DFT results

Formula  Symmetry  System  Method  Result
K3H2F  Immm  -  HSE06  K0 19 GPa
RhCs₄O₄(010) surface  C2/m, monoclinic  13.2 Å thin film  mBEEF  EA 2.75 eV